At the hybrid DFT (HSE06) level, NbTiMo4 (P3m1) (remark: doubtful: the average over energy may be far from the value at the Fermi level itself, and can even change the other way) shows a density of states within about 0.2 eV of the Fermi level of 0.667 states/eV per atom.
According to DFT-LDA, CaGe2Ir2 (No. 139) has a density of states within about 0.2 eV of the Fermi level of 0.653 states/eV per atom.
At the optB86b-vdW level, Cu3AsS4 (No. 215) (+3% biaxial strain parallel to (111)) shows a density of states within about 0.2 eV of the Fermi level of 0.410 states/eV per atom.
According to r2SCAN+D3(BJ), TaNb3Se2 (P4mm) (+3% biaxial strain in the (001) plane) has a density of states within about 0.2 eV of the Fermi level of 0.529 states/eV per atom, an energy relative to the unstrained cell of 35.46 meV/atom and a mean in-plane stress, positive in tension of 9.723 GPa.
According to WC, IrPdCuGa (F-43m) (+2% biaxial strain in the (001) plane) has a density of states within about 0.2 eV of the Fermi level of 0.353 states/eV per atom and a mean Fermi velocity of 5.699 10⁵ m/s.
According to DFT (PBEsol), Ir2MnGa (No. 123) (lattice fixed to that of Ir2ZnGa) has a density of states within about 0.2 eV of the Fermi level of 0.665 states/eV per atom, a mean Fermi velocity of 2.784 10⁵ m/s, a spin polarisation near the Fermi level of 87.52 % and a largest spin moment on one atom of 3.480 μB.
According to HISS, Sn3Ge2Si3 (No. 156) has a density of states within about 0.2 eV of the Fermi level of 0.073 states/eV per atom, a shear modulus (Hill average) of 42.38 GPa, a Young's modulus (Hill average) of 105.3 GPa, an elastic constant C11 of 119.8 GPa, an elastic constant C12 of 42.11 GPa and an elastic constant C13 of 31.53 GPa.
According to rev-vdW-DF2, IrB (No. 194) has a density of states within about 0.2 eV of the Fermi level of 0.149 states/eV per atom.